Calculated properties

orthorhombic Ba2Ag2S3O (space group #69)
functional: HSEsol
remark: doubtful: the cell and its end members may not have kept one structure
enthalpy of mixing ΔH_mix from the P4/mmm end members BaAgO2 and BaAgS2: 95.43 meV/atom

orthorhombic Ba2Ag2SO3 (space group #69)
functional: MACE-MPA-0 (machine-learned potential)
remark: doubtful: the cell and its end members may not have kept one structure
enthalpy of mixing ΔH_mix from the P4/mmm end members BaAgO2 and BaAgS2: 53.70 meV/atom